DFT results

| Compound | Symmetry | Theory | Result |
|---|---|---|---|
| C$_{8}$H$_{14}$O$_{6}$Te$_{2}$ | P$\bar{1}$ | rVV10 | G$_{Hill}$ 5.15 GPa; Young's modulus (Voigt–Reuss–Hill average) 14.16 GPa; Poisson's ratio (Hill) 0.374 |
| Nb$_{2}$Sr$_{2}$O$_{7}$ | C2/m | SevenNet-0 (machine-learned potential) | G$_{Hill}$ 21.60 GPa; Young's modulus (Voigt–Reuss–Hill average) 58.95 GPa; Poisson's ratio (Hill) 0.364; speed of sound (longitudinal, polycrystalline) 5.120 km s⁻¹; transverse wave speed c$_{T}$ in a polycrystalline solid 2.365 km s⁻¹; θ$_{D}$ from elastic constants 300.0 K |
| BiIn$_{2}$Ag | R3m | SevenNet-0 (machine-learned potential) | G$_{Hill}$ 3.74 GPa; Young's modulus (Voigt–Reuss–Hill average) 10.90 GPa; stiffness matrix element C11 46.11 GPa; stiffness matrix element C12 39.06 GPa; stiffness matrix element C13 40.46 GPa; stiffness matrix element C33 48.63 GPa |
| SnGeSi$_{2}$O$_{8}$ | Pm | MACE-MPA-0 (machine-learned potential) | G$_{Hill}$ 140.2 GPa; Young's modulus (Voigt–Reuss–Hill average) 349.2 GPa; Poisson's ratio (Hill) 0.245; speed of sound (longitudinal, polycrystalline) 8.735 km s⁻¹; transverse wave speed c$_{T}$ in a polycrystalline solid 5.076 km s⁻¹; θ$_{D}$ from elastic constants 790.4 K |